First-principles data

* Hf8AlGa3S2 (P1, #1): PET-OMAD-S (machine-learned potential) shear modulus (Hill average) 62.21 GPa, Young's modulus (Hill average) 159.3 GPa, highest zone-centre vibration of the computed cell 394.3 cm⁻¹, energy of mixing from Hf4Ga2S and Hf4Al2S in the C2/m structure 0.524 meV/atom, Poisson's ratio (Hill average) 0.281, longitudinal speed of sound in a polycrystal 4.287 km/s
* ZrPd14Bi (P4/mmm, #123), neutral missing palladium atom (site 3 of 5), 32 atoms/cell: GGA-PBEsol density of states within about 0.4 eV of the Fermi level 1.034 states/eV per atom
* Fe6Ga2Al (C2/m, #12): r2SCAN meta-GGA shortest distance between two atoms 2.431 Å
* MgCoF4 (Cmmm, #65), substitutional oxygen on the fluorine site (next to 1 Co and 2 Mg), +1% equibiaxial strain parallel to (001), a {001} plane of the underlying tetragonal lattice, O doping level 6.25%: HLE16 net spin moment of the cell 13 μB, largest spin moment on one atom 2.832 μB
* Mg3CdSn2O8 (C2/m), neutral Mg vacancy (4-fold site), 28-atom cell: r2SCAN meta-GGA (remark: doubtful) net spin moment of the cell 0.272 μB, largest spin moment on one atom 0.359 μB
* CuGe2As3 (Cc): PET-OMAD-S (machine-learned potential) formation energy -0.02 eV per atom
* La8Al2Ge (C2/m, #12): HSEsol calculated band gap 0.00 eV
* Ti5AlPb2 (I4/mcm, #140): PET-MAD-S 1.6 (machine-learned potential) elastic constant C44 40.25 GPa, Poisson's ratio (Hill average) 0.281, longitudinal speed of sound in a polycrystal 4.641 km/s, transverse speed of sound in a polycrystal 2.563 km/s, elastic Debye temperature 320.9 K
* Y4CuSeS2 (P2/m, #10), substitutional tantalum on the yttrium site (next to 2 Cu, 3 S and 1 Se), on 1 of 16 sublattice sites: PET-OMat-S (machine-learned potential) substitution energy 2.94 eV
* (11-20) SnHgS2 surface (R-3m, #166), 5.4 Å thin film: r2SCAN meta-GGA surface energy 0.45 J/m²
* ordered Sr4As0.5P2.5 (I-4, #82), neutral missing phosphorus atom (site 2 of 2), 28-atom simulation cell, with respect to the elemental phases: r²SCAN+SOC (remark: doubtful: it includes the strain energy of another functional's geometry) formation energy 0.16 eV
* (001) ScHfNi surface (Pnma, #62), 15.3 Å thin film: GGA-PBEsol density of states within about 0.2 eV of the Fermi level 0.941 states/eV per atom
* YIrBi (P-62m): PET-OMat-S (machine-learned potential) lowest optical phonon at the zone centre (negative if imaginary) 57.48 cm⁻¹
* (11-20) V4ZnAlC2 surface (P-6m2, #187), 4.3 Å thin film: DFT-LDA work function 4.04 eV
* (001) La2WN4 surface (Fddd, #70), 13.1 Å thin film: r²SCAN+SOC calculated band gap 1.58 eV
* Pb4S3Se (R-3m), neutral S vacancy (site 2 of 2), 32-atom cell, from the pure elements: r2SCAN meta-GGA formation energy 2.55 eV